Simulation summary

Task: estimate the HSE result for Ba5SSe4 [Immm].
Answer: lattice parameter along the a axis 4.654 Å, lattice parameter b 6.589 Å, lattice parameter c 23.29 Å, mass per unit volume 4.811 g/cc and average nearest-neighbour interatomic distance 3.273 Å